r2SCAN run on HfZrTiN3 (space group Imm2), +0.8% uniaxial strain along [100] finished: average DOS within approximately ±0.2 eV of the Fermi level = 0.386 states/eV per atom, strain energy E_s = 0.882 meV per atom, σ_uniaxial (tensile > 0) = 3.158 GPa